BaMn2O4 (P21/c) by r²SCAN+U+rVV10 -> magnetic moment 0.00 μ_B/atom